Calculated properties

Q: What does RPBE ΔSCF on r2SCAN+rVV10 geometries give for a Cl atom (bonded to W, and to Al of the surface; Cl-W 2.43 Å, Cl-surface Al 2.34 Å; one of 2 alike) of intact adsorbed WOCl4 on bare NiAl(110) surface (adsorbed at a surface density of 1.08 × 10¹⁴ per cm²) (remark: not checked against measurements; partly dissociated, with a bond stretched by over 18%)?
A: The Cl 2p3/2 binding energy shift relative to Cl bonded to W in gas-phase WOCl<sub>4</sub> (work function of the adsorbate-free surface added) is -2.31 eV.

Task: estimate the transition-state theory on r2SCAN+rVV10 result for one NH3 molecule in amorphous SiOₓ with x = 1.5 (modelled as Si44O66) (at one cell's bottleneck, centred 2.77 Å from the nearest atom of the undisturbed glass, closest contact H to O 2.32 Å) (remark: not checked against measurements; the glass is a bond-switching model; for the intact gas, which may also react with the glass; the gas only turns or shifts at the saddle; one of the path's saddles is unconfirmed, so the barrier may be too low; uncertain by an order of magnitude or more; a real film may be far more permeable).
Answer: log₁₀[P/(mol m⁻¹ s⁻¹ Pa⁻¹)] (that cell, dilute gas, 200 °C) -15.1, log₁₀[P/(mol m⁻¹ s⁻¹ Pa⁻¹)] (that cell, dilute gas, 400 °C) -14.8 and log₁₀[P/(mol m⁻¹ s⁻¹ Pa⁻¹)] (that cell, dilute gas, 900 °C) -14.4

Task: estimate the DD-r2SCAN result for Pt on In's site in zinc-blende InP (F-43m) (net spin 3 μB at charge 0 and 2 μB at charge -1) (remark: the spin is unsure; such values missed their lab check).
Answer: vertical emission energy for radiative capture of an electron by the defect in charge state 0 0.43 eV, vertical excitation energy from the defect level to the CBM, initial charge state -1 0.82 eV, vertical emission energy for radiative capture of a hole by the defect in charge state -1 0.66 eV and vertical photoionization energy for hole emission from charge state 0 1.05 eV

Q: What does r2SCAN with a full core hole give for an O atom (neighbours In at 2.09 Å (which has 5 O), In at 2.19 Å (5 O), In at 2.25 Å (6 O)) in In-Zn-O in the amorphous phase (In:Zn at. ratio 5:1) (defect-free, melt-quenched sample 5, broadened by 1 eV, energy scale aligned to the experimental peak of ZnO) (remark: not checked against measurements; a learned potential made the glass)?
A: The O K-edge absorption intensity at the top of peak 1 of 4 (as a cross section) is 0.98 Mb, the cross section at the 2nd of 4 maxima in the O K-edge NEXAFS is 0.71 Mb, the absolute height of the 3rd of 4 oxygen K-edge absorption peaks is 0.54 Mb and the absolute height of the 4th of 4 oxygen K-edge XAS peaks is 0.42 Mb.

Task: estimate the r2SCAN with a full core hole result for an O atom (neighbours Zn at 1.94 Å (which has 4 O), Zn at 1.97 Å (5 O), Zn at 2.10 Å (5 O), In at 2.12 Å (6 O)) in In-Zn-O in the amorphous phase (In:Zn at. ratio 1:5) (defect-free, melt-quenched sample 2, broadened by 1 eV, energy scale aligned to the experimental peak of ZnO) (remark: such values missed their lab check; a learned potential made the glass).
Answer: O K-edge absorption onset at a cross section of 0.25 Mb 532.24 eV, O K-edge absorption centroid position in the 528–548 eV window 538.51 eV, energy of the 1st of 2 peaks in the oxygen K-edge X-ray absorption spectrum 534.6 eV and E<sub>peak</sub> (O K-edge XAS, 2nd of 2 peaks) 536.6 eV

Q: What does r2SCAN give for a Cl–Zr defect pair (Cl<sub>O</sub>–Zr<sub>Al</sub>) in corundum (Al<sub>2</sub>O<sub>3</sub>) (lowest-energy configuration for each charge state) (remark: the supercell may bias an open shell's anisotropy; not checked against measurements)?
A: The strain derivative of the defect formation energy, dE_f/dε, for biaxial tension in the (001) plane, q = +1, E<sub>F</sub> at the VBM is -555 meV/%, the dE_f/dε for uniaxial stress ∥ [100] (ε > 0 in tension, q = +1, E<sub>F</sub> = E<sub>VBM</sub>, min. over orientations) is -222 meV/% and the upper limit over orientations of the formation energy vs. tensile strain slope, uniaxial stress along [100], charge +1, Fermi energy at the valence band edge is -177 meV/%.

Q: What does r2SCAN+rVV10 give for the reaction GeH4 → GeH3* + H* (dissociative adsorption) on bare Pt(111) (1.07 nm² cell) (remark: this method missed its lab check on barriers; no saddle was found)?
A: The forward barrier from the beginning of the reaction path is 0.00 eV.

Q: What does r2SCAN give for Mn on Si's site in Si2N2O (Cmc21) (net spin 2 μB at charge +1 and 3 μB at charge 0) (remark: such values missed their lab check)?
A: The spectral width of the emission at T = 0 K (e⁻ capture, initial q = +1) is 0.57 eV.

Task: estimate the r2SCAN on HSE06 geometries result for a substitutional rhenium impurity at the tin site in rutile SnO2 (#136) (charge +2, spin 1/2, about D2h symmetry, nucleus: O with 1 Re at 1.90 Å and 2 Sn at 2.21 Å, 1.9 Å from the atom with the most spin, mean of 2 alike).
Answer: ¹⁷O quadrupole coupling constant 2.87 MHz and local spin population from Voronoi analysis -0.013 electrons

Task: estimate the HSE06-D3(BJ)//r2SCAN+rVV10 result for the reaction Ca(NMe2)* + F* + Ga(NMe2)3(g) → Ca(NMe2)2* + GaF(NMe2)2(g) at a top Ca atom (originally bonded to 7 F) on CaF<sub>2</sub>(111) surface (surface unit cell of 1.52 nm²) (remark: not checked against measurements; a state may be metastable).
Answer: ligand-uptake reaction energy 1.38 eV

Task: estimate the HSE06 ΔSCF on r2SCAN+rVV10 geometries result for a C atom (bonded to 2 H, C and Al; one of 2 alike) of intact adsorbed AlEt3 on fluorinated monoclinic HfO2(-111), with 18.3 F per nm² (coverage 0.76 per nm²) (remark: its lab check passed, but had no case like this; the surface is metastable, as it has a lower form; partly dissociated, with a bond stretched by over 18%; a bond of the surface opens).
Answer: C 1s core ionization energy (relative to the vacuum level of the surface with no adsorbate, calibrated using one experimental peak) 289.60 eV

Task: estimate the r2SCAN result for a C–S defect pair (C<sub>B</sub>–S<sub>N</sub>) in c-BN (lowest-energy configuration for each charge state) (remark: the pair may not be bound; not checked against measurements).
Answer: lowest eigenvalue of the elastic dipole tensor in charge state +2, with the Fermi level at the VBM (positive for lattice expansion) 20.9 eV, P<sub>2</sub> (principal elastic dipole components ordered P<sub>1</sub> ≤ P<sub>2</sub> ≤ P<sub>3</sub>, positive = expansive), q = +2, E<sub>F</sub> = E<sub>VBM</sub> 21.2 eV and maximum principal elastic dipole, charge +2, E<sub>F</sub> − E<sub>VBM</sub> = 0 (positive for expansion) 21.2 eV

Q: What does r2SCAN+rVV10 give for Te substituting for As (Te<sub>As</sub>) in ordered AlSb<sub>0.5</sub>As<sub>0.5</sub> (P-4m2) (ordered alloy)?
A: The tellurium Bader net charge at a total defect charge of +1 is -1.45 e.

Task: estimate the binary-encounter-Bethe (BEB) theory on G0W0 levels//ωB97X-D3(BJ) result for gaseous B(allyl)Cl2 (name: (allyl)dichloroborane) (remark: not checked against measurements).
Answer: electron-impact ionisation rate coefficient for Maxwellian electrons at kT = 2 eV 2.9e-16 m³/s, electron-impact ionisation rate coefficient for Maxwellian electrons at kT = 3 eV 2.8e-15 m³/s, electron-impact ionisation rate coefficient for Maxwellian electrons at kT = 5 eV 2e-14 m³/s and electron-impact ionisation rate coefficient for Maxwellian electrons at kT = 10 eV 1.1e-13 m³/s

Q: What does r2SCAN give for the 90 O atoms in amorphous oxide with a metal composition of In:Ga:Zn = 2:1:3 (melt-quench model no. 3, without defects) (remark: such values missed their lab check; a learned potential made the glass)?
A: The average magnitude of the ¹⁷O quadrupole coupling constant C_Q over all O atoms is 3.13 MHz, the average absolute nuclear quadrupole coupling constant (C_Q) of ¹⁷O for the 32 sites with 3-fold metal coordination is 4.44 MHz and the average absolute nuclear quadrupole coupling constant (C_Q) of ¹⁷O for the 57 sites with 4-fold metal coordination is 2.42 MHz.

Task: estimate the optB86b-vdW on r2SCAN geometries result for Os on Ru's site in RuAl (Pm-3m) (rich limits set by the pure elements or spontaneous vacancies, ignoring other compounds) (remark: not checked against measurements).
Answer: solution energy of Os under Ru-rich conditions, relative to bulk Os 0.53 eV and solution energy of Os under Al-rich conditions, relative to bulk Os -0.73 eV